Compound	Symmetry	Case	Theory	Calculated band gap [eV]
Y$_3$LaC$_8$	Immm	-	hybrid DFT (HSE06)	0.00
Al2CO	I-42d	+1% uniaxial strain along [100]	hybrid DFT (HSE06)	2.85